Calculated properties

r2SCAN run on Sc2Se3 (scandium(III) selenide) (Fddd) finished: net moment = 0.00 μB per atom
r²SCAN+rVV10 run on P6_3/mmc Cr2AlC(0001) grown on Fm-3m Al(111), coincidence cell 2 finished: work of separation = 4.19 J/m², shortest distance across = 2.41 Å, contact potential = 0.608 eV
r²SCAN+rVV10 with HSE06 band edges run on I4_1md NbP(103)/F-43m BeSe(110) (remark: this method failed a lab check: a barrier's change between two metals on one substrate) finished: electron barrier = 1.71 eV, hole barrier = 1.62 eV
r²SCAN+rVV10 with HSE06 band edges run on Im-3m Mo(110)/F-43m GaAs(110) (remark: this method failed a lab check: a barrier's change between two metals on one substrate) finished: electron barrier = 0.478 eV, hole barrier = 0.828 eV [measured: Mo on GaAs: Schottky barrier for electrons = 1.04 eV (300 K, n-type; average where reported values spread), Schottky barrier for holes = 0.575 eV (p++ heavily doped)]
r²SCAN+rVV10 with HSE06 band edges run on P-4m2 Ga2AsP(001) [zincblende (100)] on Cmc21 Cs2S3(010) finished: valence offset (film less substrate) = 0.585 eV, conduction offset (film less substrate) = -0.0723 eV
r²SCAN+rVV10 with HSE06 band edges run on SnS2 on Mo0.75W0.25Se2 finished: electron barrier from the lower sheet into the upper = -1.14 eV
r²SCAN+rVV10 with HSE06 band edges run on P6_3/mmc C(0001)/Fm-3m PbTe(100) (remark: this method failed a lab check: a barrier's change between two metals on one substrate) finished: hole barrier = 0.234 eV
r²SCAN+rVV10 run on I-42d CuAlTe2(103) grown on P6_3/mmc MoTe2(0001), coincidence cell 2 finished: work of separation = 0.188 J/m², shortest distance across = 3.65 Å, interface dipole = -0.0247 eV
r²SCAN+rVV10 with HSE06 band edges run on I-42d CdSnAs2(101) on P42/mnm TiO2(100) finished: valence offset (film less substrate) = 2.85 eV, conduction offset (film less substrate) = -0.335 eV
r²SCAN+rVV10 with HSE06 band edges run on Fdd2 Au2O3(110)/I4_1/a BaWO4(001) interface finished: valence offset (film less substrate) = 1.20 eV, conduction offset (film less substrate) = -2.52 eV
r²SCAN with HSE06 band edges run on Ti on ZnTe(110) (remark: this method failed a lab check: a barrier's change between two contacts on one III–V crystal; this method failed a lab check: a barrier's change between two nitrides or other such compounds on Si or Ge) finished: electron barrier = 0.791 eV, hole barrier = 1.17 eV
r²SCAN+rVV10 run on P4/nmm CuMnAs(001) grown on Fm-3m ScSe(100) finished: work of separation = 1.61 J/m², shortest distance across = 2.88 Å, contact potential = 1.47 eV
r²SCAN+rVV10 run on Im-3m W(110) grown on Im-3m V(110) finished: work of separation = 5.97 J/m², shortest distance across = 2.49 Å, contact potential = -0.00842 eV
r²SCAN+rVV10 with HSE06 band edges run on Im-3m Nb(110) on Pbcn MgNb2O6(100) (remark: this method failed a lab check: a barrier's change between two metals on one substrate) finished: electron barrier = 0.761 eV, hole barrier = 4.42 eV
r²SCAN+rVV10 run on Pm-3m LaZn(110) grown on P-4m2 CdZnTe2(100) [zincblende (110)], coincidence cell 3 finished: shortest distance across = 2.60 Å, interface dipole = -1.10 eV
r²SCAN+rVV10 with HSE06 band edges run on P-3m1 HfS2(0001)/P-1 Te3SeO8(001) interface finished: valence offset (film less substrate) = -0.00942 eV, conduction offset (film less substrate) = -2.08 eV
r²SCAN+rVV10 run on F-43m SiGe(110) on P21/c Ca3WO6(010) finished: work of separation = 1.74 J/m², shortest distance across = 1.69 Å, interface dipole = 2.04 eV
r²SCAN+rVV10 run on P6_3/mmc AuSn(0001) grown on Fm-3m BaF2(111) (remark: this method failed a lab check: work of separation) finished: work of separation = 0.524 J/m²
r²SCAN+rVV10 with HSE06 band edges run on Au(001) deposited on CaF2(111) finished: electron barrier = 4.57 eV
r²SCAN+rVV10 run on Fm-3m Al(100) grown on Cmcm InBr(111), coincidence cell 4 finished: shortest distance across = 2.74 Å, interface dipole = -0.140 eV
r²SCAN+rVV10 with HSE06 band edges run on P312 SrGeTeO6(11-22)/Pnma GeSe(100) interface finished: valence offset (film less substrate) = -3.80 eV, conduction offset (film less substrate) = 0.112 eV
r2SCAN run on Mn4Fe3Al (Immm) finished: energy of formation = -0.06 eV per atom
r2SCAN run on LaTc2Ge2 (C2/m) finished: density = 8.24 g/cm³, energy above competing phases = -8 meV/atom, cohesive energy = 5.41 eV/atom, states at Fermi level = 0.43 per eV per atom
r²SCAN+rVV10 with HSE06 band edges run on Pm-3m LaZn(100)/R-3m BaTiF6(10-10) (remark: this method failed a lab check: a barrier's change between two metals on one substrate) finished: electron barrier = 0.475 eV, hole barrier = 6.16 eV